First-principles data

Within HSE06, Ti on Al's site next to interstitial H in wurtzite AlN in P63mc (charge -2, spin 1, about Cs symmetry, nucleus: Al with 4 N at 1.82 to 1.91 Å, 3.07 Å from the atom with the most spin, mean of 2 alike) (remark: the isotropic part lacks core polarization) is found to have a ²⁷Al isotropic hyperfine coupling constant of 10.8 MHz and a ²⁷Al anisotropic hyperfine constant b (A∥ = a + 2b) of 0.59 MHz.
Within r²SCAN on HSE06 geometries, a pair made of substitutional La on the Al site and substitutional Y on the Al site (La$_{\mathrm{Al}}$–Y$_{\mathrm{Al}}$) in corundum (Al$_2$O$_3$) (charge -1, spin 1/2, about C1 symmetry, nucleus: Al with 6 O at 1.78 to 2.06 Å, 4.89 Å from the atom with the most spin) (remark: the isotropic part lacks core polarization) is found to have a ²⁷Al isotropic hyperfine coupling constant of 46.8 MHz and a ²⁷Al anisotropic hyperfine constant b (A∥ = a + 2b) of 1.62 MHz.